DFT results

When the reaction N2H4* → NH2NH* + H* on Mo(110) precovered with 2.7 CH2CHCH2 per nm² (1.12 nm² cell) is calculated with harmonic transition-state theory on rev-vdW-DF2 (remark: this method missed its lab check on clean surfaces' barriers; any barrier to entering the layer is left out), the log10 of the reaction probability per collision from the gas (300 °C, if the layer doesn't block it) is 0.0. When the splitting of adsorbed MoOCl4 into adsorbed MoCl4 and one O adatom on the Si-terminated (112) face of tetragonal MoSi2 precovered with oxygen at an areal density of 12.1 atoms/nm² (surface cell area 1.24 nm²) is calculated with harmonic transition-state theory on r2SCAN+rVV10//rev-vdW-DF2 (remark: the same calculation in rev-vdW-DF2 missed its lab check on clean surfaces' barriers; the layer has a lower arrangement that the search missed; the barrier may be too high, as the path starts above the reactants' lowest state; the surface itself rearranges; may include a further rebuilding of the surface; may be too fast, as any rise to the separated fragments isn't counted), the log10 of the reaction probability per collision from the gas (300 °C, if the layer doesn't block it) is -5.0. When the reaction Ru(tmm)(CO)3* → Ru(tmm)(CO)2* + CO* on Ru(0001) precovered with 7.5 NH per nm² (1.59 nm² cell, tmm: trimethylenemethane) is calculated with harmonic transition-state theory on RPBE//rev-vdW-DF2 (remark: the barrier may be too high, as the path starts above the reactants' lowest state; an earlier saddle may be higher; may be too fast, as any rise to the separated fragments isn't counted), the log10 of the reaction probability per collision from the gas (300 °C, if the layer doesn't block it) is -13.8. We ran harmonic transition-state theory on optB88-vdW//rev-vdW-DF2 on the reaction HCl* → Cl* + H* on Si-terminated CoSi2(111) precovered with 2.0 Co(Cp) per nm² (1.49 nm² cell) (remark: the same calculation in rev-vdW-DF2 missed its lab check on clean surfaces' barriers; the barrier may be too low, as DFT didn't follow the whole path; any barrier to entering the layer is left out) and found that its log10 of the reaction probability per collision from the gas (300 °C, if the layer doesn't block it) is 0.0. We ran harmonic transition-state theory on optB88-vdW//rev-vdW-DF2 on the loss of one H atom from adsorbed Rh(CH2CHCH2)3 to the Rh(111) surface, leaving Rh(CH2CHCH2)2(CH2CHCH)* and H*, at a hydrogen precoverage of 5.1 atoms per nm² (surface cell area 1.57 nm²) (remark: the same calculation in rev-vdW-DF2 missed its lab check on clean surfaces' barriers; any barrier to entering the layer is left out; may be too fast, as any rise to the separated fragments isn't counted) and found that its log10 of the reaction probability per collision from the gas (300 °C, if the layer doesn't block it) is 0.0. When the reaction Cu(hfac)2* → Cu(hfac)* + hfac* on Al-terminated θ-CuAl2(001) precovered with 3.8 CH3 per nm² (1.83 nm² cell, hfac: hexafluoroacetylacetonate) is calculated with harmonic transition-state theory on r2SCAN+rVV10//rev-vdW-DF2 (remark: the same calculation in rev-vdW-DF2 missed its lab check on clean surfaces' barriers; the saddle has no imaginary mode on a rigid slab; the surface itself rearranges; the search may have missed a lower arrangement of the layer; may be too fast, as any rise to the separated fragments isn't counted), the log10 of the reaction probability per collision from the gas (300 °C, if the layer doesn't block it) is 0.0. We ran harmonic transition-state theory on RPBE//rev-vdW-DF2 on the reaction Ir(acac)3* → Ir(CH3C(O)CC(CH3)O)(acac)2* + H* on Ir(111) precovered with 1.9 acac per nm² (1.61 nm² cell, acac: acetylacetonate) (remark: the barrier may be too high, as the path starts above the reactants' lowest state; any barrier to entering the layer is left out; may be too fast, as any rise to the separated fragments isn't counted) and found that its log10 of the reaction probability per collision from the gas (300 °C, if the layer doesn't block it) is -52.7. When RuH2(PF3)4(ads) → RuH2(PF3)3(ads) + PF3(ads) on RuAl(100) with Al termination is calculated with harmonic transition-state theory on RPBE//rev-vdW-DF2 (remark: only an estimate, as no saddle converged), the log10 of the reaction probability per collision from the gas (300 °C) is -9.9. We ran harmonic transition-state theory on r2SCAN+rVV10//rev-vdW-DF2 on the reaction AlI* → Al* + I* on Al/Ni-terminated NiAl(110) precovered with 3.2 I per nm² (0.94 nm² cell) (remark: the same calculation in rev-vdW-DF2 missed its lab check on clean surfaces' barriers; the barrier may be too high, as the path starts above the reactants' lowest state; any barrier to entering the layer is left out; an earlier saddle may be higher) and found that its log10 of the reaction probability per collision from the gas (300 °C, if the layer doesn't block it) is 0.0.